* Ga5P2As2Sb (R3m): PET-OMAD-S (machine-learned potential) (remark: without LO-TO splitting) highest Γ-point phonon frequency 352 cm^-1
* Ta3VRh4 (I4/mmm): HSE06 hybrid DFT (remark: without LO-TO splitting) highest Γ-point phonon frequency 236 cm^-1
* Ca1 P1 Zn2 (No. 8): GGA-PBEsol wavenumber of the lowest-lying optical phonon at the Brillouin zone centre (negative if imaginary) 93.14 cm^-1
* double perovskite Sr2AlTaO6 (Fm-3m), +2.4% uniaxial strain along [001], other dimensions held: r2SCAN meta-GGA calculated minimum direct energy gap 4.067 eV